Calculated properties

TASK run on O vacancy near the interface of SiO2 on Si3N4, d = 0.2 Å from interface 2 into a-SiO2, local coordination 2 × Si (remark: one site in one model; shallow levels aren't counted) finished: stable charge state q for any E_F in the a-Si3N4 gap = 0.00 e